Crystal; Space group; Theory; Conduction-band effective mass [mₑ]
CsCmO2; P63/mmc; DFT-r2SCAN; 0.52
holmium tin oxide pyrochlore; -; DFT-r2SCAN; 0.36
AuBi2Cs3K2; R-3m; r2SCAN+rVV10; 0.19
AgCa2O6Sb; P21/m; DFT-r2SCAN; 1.30